crystal & symmetry & case & method & remark & result \\
\hline
Co$_2$PtAl$_3$ & P4/mmm & - & mBEEF & - & enthalpy of formation -0.83 eV/atom \\
GeMg3O4 & R-3m & - & PBEsol & - & orientationally averaged effective hole mass (harmonic average) 4.038 mₑ \\
C$_{22}$H$_{12}$S$_4$ & P$\bar{1}$ & - & SCC-DFTB+LJ (tight binding) & doubtful & orientationally averaged effective hole mass (harmonic average) 4.425 mₑ \\
HP1-silicon disulfide & P2$_1$/c & [010], [100] shear strain component = +3.6% & rev-vdW-DF2 & - & electron effective mass 0.56 mₑ \\
GaPdMn$_2$N & P4/mmm & - & PBEsol & not the ground state & cell volume per atom 12.0 Å³ per atom \\
cubic nitrogen dioxide & - & - & r2SCAN+D3(BJ) & - & orientationally averaged effective hole mass (harmonic average) 2.078 mₑ; median photon energy of the optical transitions 5.792 eV \\
Mg$_2$Zn$_2$CdSe$_4$Te & Cm & R3m configuration, 40% heteroatomic pairs & r2SCAN & - & calculated band gap E$_g$ 1.06 eV \\
Hg$_6$ZnCd$_5$Se$_4$Te$_8$ & Fmm2 & [100], [010] shear strain component = +1.2% & Stillinger-Weber (force field) & - & elastic strain energy 0.216 meV atom⁻¹; shear stress τ 0.184 GPa \\